First-principles data

compound	space group	case	theory	remark	result	experiment
CuZnO₂	P3m1, No. 156	-	SevenNet-l3i5 (machine-learned potential)	-	Voigt–Reuss–Hill shear modulus 14.92 GPa; Hill-averaged Young's modulus 42.82 GPa; elastic modulus C11 155.2 GPa; elastic modulus C12 132.7 GPa; elastic modulus C13 89.42 GPa; elastic modulus C33 108.0 GPa	-
Na₄AuCuP₂	C2/m, No. 12	-	SevenNet-0 (machine-learned potential)	-	Voigt–Reuss–Hill shear modulus 14.58 GPa; Hill-averaged Young's modulus 38.65 GPa	-
TaN	P63/mmc	on the lattice of MoN	PET-OMat-S (machine-learned potential)	-	Voigt–Reuss–Hill shear modulus 260.0 GPa; Hill-averaged Young's modulus 657.2 GPa; elastic modulus C11 745.9 GPa; elastic modulus C12 300.0 GPa; elastic modulus C13 290.9 GPa; elastic modulus C33 941.0 GPa	unstrained TaN (hexagonal): Young's modulus = 590 GPa
GaAl₂As₃	P3m1, No. 156	-	GGA-PBEsol	-	Voigt–Reuss–Hill shear modulus 40.62 GPa; Hill-averaged Young's modulus 102.5 GPa; ν (Hill average) 0.261; Vickers hardness (empirical model) 6.134 GPa; polycrystalline longitudinal sound velocity 5.457 km/s	-
Ti	Fm-3m	-	PET-OMat-S (machine-learned potential)	-	Voigt–Reuss–Hill shear modulus 34.31 GPa; Hill-averaged Young's modulus 90.78 GPa; elastic modulus C11 116.1 GPa; elastic modulus C12 70.21 GPa; elastic modulus C44 44.91 GPa; ν (Hill average) 0.323	Ti (P63/mmc): shear modulus = 43 GPa (approximate), Poisson's ratio = 0.32 (commercially pure); Ti (hcp, P63/mmc): Young's modulus = 106 GPa
Sr₂InSbO₆	P4/mmm, No. 123	-	MACE-MPA-0+D3(BJ) (machine-learned potential)	-	Voigt–Reuss–Hill shear modulus 66.75 GPa; Hill-averaged Young's modulus 170.0 GPa; elastic modulus C11 269.6 GPa; elastic modulus C12 64.41 GPa; elastic modulus C13 56.70 GPa; elastic modulus C33 234.3 GPa	-
Mn3Fe5	Im-3m	-	MEAM (force field)	-	Voigt–Reuss–Hill shear modulus 77.89 GPa; Hill-averaged Young's modulus 201.0 GPa; elastic modulus C11 221.2 GPa; elastic modulus C12 129.2 GPa; elastic modulus C44 110.9 GPa	-
zirconium(IV) selenide (ZrSe₂)	P-3m1, No. 164	at 3 GPa	GFN1-xTB (tight binding)	doubtful: it relaxed to a cell whose proportions differ from the given one's by over 8%	Voigt–Reuss–Hill shear modulus 21.16 GPa; Hill-averaged Young's modulus 56.55 GPa; elastic modulus C11 104.7 GPa; elastic modulus C12 36.15 GPa; elastic modulus C13 37.48 GPa; elastic modulus C33 87.12 GPa	-